Calculated properties

At the transition-state theory on optB88-vdW//r2SCAN+rVV10 level, bis(ethylcyclopentadienyl)ruthenium adsorbed on a full inhibitor layer of N,N-dimethylaniline (bound by PhNMe2 → C8H10N* + ½ H2; 2.2 per nm²) on clean TiN(100) surface (supercell area of 1.78 nm²) (remark: not checked against measurements; its electronic state is in doubt; with estimated vibrations) shows an Arrhenius activation energy of molecular desorption at 250 °C of 0.88 eV, a lg(k_des/s⁻¹), molecular desorption, T = 150 °C of 7.7, a lg(k_des/s⁻¹), molecular desorption, T = 250 °C of 9.7 and a lg(k_des/s⁻¹), molecular desorption, T = 350 °C of 11.1.

According to transition-state theory on rev-vdW-DF2//r2SCAN+rVV10, MoO2Cl2 adsorbed on a full inhibitor layer of 1,2,4-triazole (bound by triazole + NH2* → C2H2N3* + NH3; 3.4 per nm²), less one molecule per cell, on amorphous Si3N4 with 4.3 NH2 and 4.3 NH per nm² (1.16 nm² cell) (remark: not checked against measurements; one patch of a glass that a learned potential made; the slab has a lower form; with estimated vibrations) has an Arrhenius activation energy of molecular desorption at 400 °C of 1.26 eV, a lg(k_des/s⁻¹), molecular desorption, T = 250 °C of 6.0, a lg(k_des/s⁻¹), molecular desorption, T = 400 °C of 8.7 and a lg(k_des/s⁻¹), molecular desorption, T = 550 °C of 10.4.